Mg$_{2}$AuAlTe$_{4}$ (space group I-42m, #121) by DFT-HSE06 => lattice constant a 6.365 Å, lattice constant c 12.56 Å, density 5.108 g/cm³, mean distance to the nearest neighbour 2.688 Å
Mg$_{2}$PbCl$_{6}$ (space group P-31m, #162), (0001) plane strained biaxially by +1.5% by DFT-HSE06 => lattice constant a 6.594 Å, lattice constant c 6.142 Å, density 3.364 g/cm³, mean distance to the nearest neighbour 2.565 Å, shortest distance from Mg to its first shell of neighbours 2.519 Å, longest distance from Mg to its first shell of neighbours 2.519 Å